We ran MACE-MPA-0 (machine-learned potential) on NiPd2RuSi4 (space group Pm) (+1.2% axial strain in the [100] direction) and found that its energy relative to the unstrained cell is 1.204 meV/atom and its uniaxial stress, positive in tension is 2.294 GPa.

When S3SeWZr (space group P3m1) (-2.4% biaxial strain parallel to (0001)) is calculated with r2SCAN+D3(BJ), the energy relative to the unstrained cell is 18.13 meV/atom and the mean in-plane stress, positive in tension is -6.037 GPa.

When K2Te3 (space group Pnma) (+2.25% biaxial strain in the (001) plane) is calculated with PBEsol, the energy relative to the unstrained cell is 2.527 meV/atom and the mean in-plane stress, positive in tension is 0.625 GPa.

When BiLiO6Te (space group Imma) (+0.5% biaxial strain parallel to (001)) is calculated with PBEsol, the energy relative to the unstrained cell is 0.420 meV/atom and the mean in-plane stress, positive in tension is 0.863 GPa.

When InN3Sc2 (space group Immm) (+6.75% [100]/[010] shear strain) is calculated with PBEsol, the energy relative to the unstrained cell is 24.71 meV/atom and the shear stress is 10.03 GPa.

We ran PBE+D3(BJ) on S3SeW2 (space group P3m1) (+2.4% biaxial strain parallel to (0001)) and found that its energy relative to the unstrained cell is 17.38 meV/atom and its mean in-plane stress, positive in tension is 6.278 GPa.

When As5Ga5InP (space group Cm) (+3% biaxial strain parallel to (010)) is calculated with PBE+D3(BJ), the energy relative to the unstrained cell is 18.12 meV/atom and the mean in-plane stress, positive in tension is 3.915 GPa.

When ilmenite-type MnNiO3 (-0.8% biaxial strain parallel to (0001)) is calculated with PET-OMat-S (machine-learned potential), the energy relative to the unstrained cell is 1.353 meV/atom and the mean in-plane stress, positive in tension is -2.777 GPa.

When alpha-AlNaO2 (-0.5% axial strain in the [1-100] direction) is calculated with PET-OMat-S (machine-learned potential), the energy relative to the unstrained cell is 0.236 meV/atom and the uniaxial stress, positive in tension is -1.493 GPa.

When Al2N5Sc3 (space group R-3m) (+2.4% biaxial strain parallel to (0001)) is calculated with PET-OMAD-S+D3(BJ) (machine-learned potential), the energy relative to the unstrained cell is 17.88 meV/atom and the mean in-plane stress, positive in tension is 11.89 GPa.

We ran EAM (force field) on Fe4Ni (space group Fmmm) (-2% biaxial strain parallel to (001)) and found that its energy relative to the unstrained cell is 9.790 meV/atom and its mean in-plane stress, positive in tension is -7.016 GPa.

We ran PBEsol on Cd2ClP (space group R3m) (+1.6% biaxial strain parallel to (0001)) and found that its energy relative to the unstrained cell is 4.026 meV/atom and its mean in-plane stress, positive in tension is 1.607 GPa.

When AlAsGaSb (space group R3m) (+2.25% [0001]/[1-100] shear strain) is calculated with PBE, the energy relative to the unstrained cell is 1.208 meV/atom and the shear stress is 0.634 GPa.

When 1T-HfS2 (space group P-3m1) (+2.4% biaxial strain in the (0001) plane) is calculated with PET-MAD-S 1.6+D3(BJ) (machine-learned potential), the energy relative to the unstrained cell is 12.33 meV/atom and the mean in-plane stress, positive in tension is 3.560 GPa.

When C11b Si2W (-1.2% biaxial strain parallel to (001)) is calculated with PET-MAD-S 1.6 (machine-learned potential), the energy relative to the unstrained cell is 5.848 meV/atom and the mean in-plane stress, positive in tension is -6.068 GPa.

We ran PET-OMat-S (machine-learned potential) on Ba2Fe4P3Br3 (space group Amm2) (+1.5% uniaxial strain along [100]) and found that its energy relative to the unstrained cell is 0.819 meV/atom and its uniaxial stress, positive in tension is 0.713 GPa.

When KNaVF6 (space group F-43m) (+2% biaxial strain in the (001) plane) is calculated with MACE-MPA-0 (machine-learned potential), the energy relative to the unstrained cell is 2.251 meV/atom and the mean in-plane stress, positive in tension is 1.001 GPa.

When GeHf4O16SiSn2 (space group P-4m2) (+1.6% axial strain in the [110] direction) is calculated with r2SCAN, the energy relative to the unstrained cell is 1.071 meV/atom and the uniaxial stress, positive in tension is 1.913 GPa.

We ran PET-OMat-S (machine-learned potential) on L12 AuCu3 (space group Pm-3m) (+1.6% biaxial strain in the (001) plane, other dimensions held) and found that its energy relative to the unstrained cell is 6.055 meV/atom and its mean in-plane stress, positive in tension is 4.309 GPa.

When Al2SeS (space group P-6m2) (-2.25% biaxial strain in the (0001) plane, other dimensions held) is calculated with PET-OMAD-S+D3(BJ) (machine-learned potential), the energy relative to the unstrained cell is 9.348 meV/atom and the mean in-plane stress, positive in tension is -3.192 GPa.

When MoSi6W2 (space group Fmmm) (-1.5% axial strain in the [001] direction) is calculated with PBEsol, the energy relative to the unstrained cell is 4.491 meV/atom and the uniaxial stress, positive in tension is -7.261 GPa.

When GeSi3 (space group Fmm2) (-2% biaxial strain in the (100) plane) is calculated with PET-MAD-S 1.6 (machine-learned potential), the energy relative to the unstrained cell is 8.594 meV/atom and the mean in-plane stress, positive in tension is -3.181 GPa.

When MoNbPt6 (space group P-6m2) (-2% axial strain in the [0001] direction) is calculated with PET-OMat-S (machine-learned potential), the energy relative to the unstrained cell is 6.266 meV/atom and the uniaxial stress, positive in tension is -6.404 GPa.

When AgFSSr (space group P4/nmm) (-3.6% strain along [001], no Poisson relaxation) is calculated with PBEsol, the energy relative to the unstrained cell is 7.068 meV/atom and the uniaxial stress, positive in tension is -3.257 GPa.